## InGaZnO₄ (amorphous, low density, 4.75 g/cm³), Ga atom (bonded to 4 O at 1.83 to 1.88 Å) (the higher in coupling of 2 such), defect-free quenched configuration #3
LAK on r2SCAN geometries results
remark: such values missed their lab check; a learned potential made the glass; the sign means little, as η is near 1
NQCC C_Q for Ga-71: 16.8 MHz